Fe3Co (space group Immm), (010) surface, 5.9 Å film; DFT (PBEsol); electronic density of states near the Fermi level (within about 0.2 eV): 0.872 states/eV per atom; spin polarisation near the Fermi level: -52.05 %; maximum spin magnetic moment on a single atom: 2.671 μB